First-principles data

| crystal | symmetry | functional | result |
|---|---|---|---|
| CuZn2AlS4 | Pmn2_1 | r²SCAN | density 3.82 g/cm³; energy above competing phases 5 meV/atom; cohesive energy 3.75 eV/atom |
| GaZr2NS2 | P-3m1 | r²SCAN | density 5.32 g/cm³; energy above competing phases 199 meV/atom; cohesive energy 5.56 eV/atom; states at Fermi level 0.14 per eV per atom |
| KSc3Zr2Os2Ir2Au2 | P4/mmm | GGA-PBEsol | density 11.29 g/cm³; energy above competing phases 92 meV/atom; states at Fermi level 0.46 per eV per atom |
| CrCo7As24 | R-3 | r²SCAN | density 6.67 g/cm³; energy above competing phases 14 meV/atom; cohesive energy 3.56 eV/atom |
| NbTeSI2 | P-1 | r2SCAN+rVV10 | density 5.38 g/cm³; energy above competing phases 56 meV/atom; cohesive energy 3.68 eV/atom |
| LiSrCu | C2/m | r²SCAN | density 3.25 g/cm³; cohesive energy 2.43 eV/atom; states at Fermi level 0.549 per eV per atom |
| HfTi2O6 | P-1 | r2SCAN+rVV10 | density 5.61 g/cm³; cohesive energy 7.23 eV/atom |
| CaMgS2 | Pmmn | r²SCAN | density 2.62 g/cm³; energy above competing phases 35 meV/atom; cohesive energy 4.46 eV/atom |